Computed values

Q: What does r²SCAN give for the (010) surface of Zr3Ru2Si4 (C2/m) (4.0 Å film)?
A: The surface energy is 2.08 J/m2.

Task: estimate the r²SCAN result for the cubic TiMnRuAl (110) surface (F-43m) (film 6.3 angstroms in thickness) (remark: doubtful: it includes the strain energy of another functional's geometry).
Answer: surface energy 2.05 J/m2

Task: estimate the MS-B86bl result for the tetragonal LuPb2 (101) surface (I4/mmm) (film 7.3 angstroms in thickness) (remark: doubtful: it includes the strain energy of another functional's geometry).
Answer: surface energy 0.67 J/m2

Q: What does r2SCAN+D3(BJ) give for the monoclinic Pd7Al3 (110) surface (C2/m) (film 3.9 angstroms in thickness) (remark: doubtful: it includes the strain energy of another functional's geometry)?
A: The surface energy is 2.07 J/m2.

Task: estimate the LDA result for the orthorhombic Ti3FeN (110) surface (Cmcm) (film 5.7 angstroms in thickness) (remark: doubtful: it includes the strain energy of another functional's geometry).
Answer: surface energy 2.58 J/m2

Q: What does HSE give for the orthorhombic MgPb2SSe2 (010) surface (Imm2) (film 8.8 angstroms in thickness)?
A: The surface energy is 0.23 J/m2.

Q: What does GGA-PBEsol give for the (100) surface of LaCoNiAs2 (I-4m2) (6.1 Å film)?
A: The surface energy is 1.33 J/m2.

Q: What does PET-OMat-S (machine-learned potential) give for the trigonal Fe2Co3Ge (10-10) surface (P-3m1) (film 3.4 angstroms in thickness)?
A: The surface energy is 2.13 J/m2.